Q: What does DFT-r2SCAN give for Al1 In1 O8 W2 [Cm]?
A: The V/N is 10.9 Å³/atom.

Task: estimate the HISS result for Cs1 H1 Na1 P1 [P3m1].
Answer: calculated electronic band gap 2.16 eV

Task: estimate the DFT-r2SCAN result for Co1 Ir12 Ni2 [I4/m].
Answer: V/N 13.7 Å³/atom

Task: estimate the DFT-r2SCAN result for a neutral sodium self-interstitial in Bi1 Hf2 Na1 O6 [Imm2] (30 atoms per supercell, pure elements as reference).
Answer: formation energy E$_{f}$ 1.50 eV

Q: What does SevenNet-l3i5+D3(BJ) (machine-learned potential) give for a neutral selenium monovacancy in S3 Se1 Sn2 [P3m1] (24 atoms per supercell, pure elements as reference) (remark: doubtful)?
A: The formation energy E$_{f}$ is 1.10 eV.

Q: What does DFT-HSE06 give for a Fe2 La2 O3 S2(100) slab [I4/mmm] (film thickness 5.9 Å) (remark: doubtful)?
A: The EA is 2.55 eV.

Q: What does DFT-PBEsol give for the (11-20) surface of FrOsF6 [R-3] (4.0 Å film)?
A: The surface formation energy is 0.08 J/m².

Q: What does BEEF-vdW give for palladium-site indium in Pd2 Si2 U1 [Fmmm] (substituted fraction x = 1/12)?
A: The electronic DOS in a window of about ±0.4 eV centered on the Fermi energy is 1.222 states/eV per atom, the total magnetic moment per cell is 0.000 μB and the largest atomic spin magnetic moment is 2.261 μB.

Q: What does MACE-MPA-0 (machine-learned potential) give for iron-site chromium in B4 Fe1 Nb1 [P6/mmm] (substituted fraction x = 1/4) (remark: doubtful: it relaxed to a cell whose proportions differ from the given one's by over 8%)?
A: The substitutional energy is -0.69 eV.

Task: estimate the DFT-HSE06 result for a Mo1 Ti2(001) slab [I4/mmm] (film thickness 4.7 Å) (remark: doubtful: it includes the strain energy of another functional's geometry).
Answer: surface formation energy 1.48 J/m²

Task: estimate the DFT-HSE06 result for a calcium diselenite(001) slab [C2/c] (film thickness 13.4 Å).
Answer: calculated electronic band gap 4.95 eV

Task: estimate the r²SCAN+SOC result for a neutral magnesium monovacancy in Hg1 Mg1 Te2 [P$\bar{4}$m2] (calculated in a cell of 32 atoms).
Answer: calculated widest gap in the density of states around E$_{F}$ 0.749 eV and calculated E$_{LUMO}$ − E$_{HOMO}$ 0.000 eV

Task: estimate the DFT-r2SCAN result for copper-site antimony in cupric oxide [P4$_{2}$/mmc] (substituted fraction x = 1/16).
Answer: a-axis lattice constant 2.931 angstrom, c-axis length 5.170 angstrom, avg. dopant–NN distance (4 neighbors) 2.098 angstrom and lattice volume change on a per-atom basis 3.427 %

Q: What does optB88-vdW give for a neutral hafnium monovacancy (site 2 of 2) in Hf4 In1 Te8 [R$\bar{3}$m] (calculated in a cell of 26 atoms)?
A: The electronic DOS in a window of about ±0.4 eV centered on the Fermi energy is 0.396 states/eV per atom.

Q: What does vdW-DF-C09 give for indium-site gold in indium disilicate [C2/m] (substituted fraction x = 1/6) (remark: doubtful: it includes the strain energy of another functional's geometry)?
A: The substitutional energy is 5.86 eV.

Q: What does DFT-r2SCAN give for gallium-site mercury (site 2 of 3) in Ag3 Al1 Ga2 Se6 [I$\bar{4}$] (substituted fraction x = 1/4)?
A: The a-axis lattice constant is 5.995 angstrom, the c-axis length is 33.74 angstrom, the avg. dopant–NN distance (4 neighbors) is 2.650 angstrom and the lattice volume change on a per-atom basis is 1.921 %.

Task: estimate the PET-MAD-S 1.6 (machine-learned potential) result for dihafnium sulfide [P$\bar{3}$m1].
Answer: Voigt–Reuss–Hill shear modulus 79.41 GPa, polycrystalline Young's modulus (Hill) 195.6 GPa, elastic constant C$_{11}$ 219.4 GPa, elastic constant C$_{12}$ 62.77 GPa, elastic constant C$_{13}$ 78.36 GPa and elastic constant C$_{33}$ 213.8 GPa

Q: What does HSEsol give for Ru6 V1 W1 [P$\bar{6}$m2]?
A: The electronic DOS in a window of about ±0.4 eV centered on the Fermi energy is 0.958 states/eV per atom.

Task: estimate the SevenNet-0 (machine-learned potential) result for iridium-site nickel (next to 12 Ir) in Ir7 Nb1 [Fm$\bar{3}$m] (substituted fraction x = 1/28).
Answer: substitutional energy 0.34 eV

Task: estimate the DFT-r2SCAN result for Sc substituting for Ti in TiNb4WC4 [P-1] (1 in 4).
Answer: a-axis lattice constant 3.137 angstrom, b-axis lattice constant 5.434 angstrom, c-axis length 7.611 angstrom, avg. dopant–NN distance (6 neighbors) 2.256 angstrom and lattice volume change on a per-atom basis 0.760 %

Q: What does WC give for an atomically thin sheet of titanium trisulfide?
A: The EA is 5.12 eV.

Task: estimate the DFT-r2SCAN result for a neutral oxygen monovacancy (site 1 of 2) in Ge2 O8 Ta1 Y1 [I$\bar{4}$m2] (calculated in a cell of 36 atoms).
Answer: largest atomic shift in the host crystal 0.339 angstrom

Q: What does mBEEF give for Cd1 Hg3 S1 Se3 [R3m]?
A: The ΔH$_{mix}$ relative to CdHg$_{3}$Se$_{4}$ (P$\bar{4}$3m) and CdHg$_{3}$S$_{4}$ (P$\bar{4}$3m) is 4.485 meV per atom.

Q: What does MS-PBEl give for Al4 Co1 Cu2 Pt1 [I4/mmm]?
A: The reflectance R at λ = 589 nm is 49.67 %, the index of refraction n for 589 nm light is 3.228, the extinction coefficient at 589 nm is 2.789, the index of refraction n for 193 nm light is 1.524 and the extinction coefficient at 193 nm is 2.159.